Simulation summary

We ran RPBE//rev-vdW-DF2 on TiCpCl3 adsorbed on Si/Ti-terminated C54-TiSi2(131) (axes a < b < c) (remark: the same calculation in rev-vdW-DF2 missed its lab check; some starts fell apart, so it may be short-lived) and found that its adsorption energy (negative if bound) is -0.94 eV and its formation energy (against Ti(s), CH4(g), HCl(g) and H2(g)) is 1.16 eV.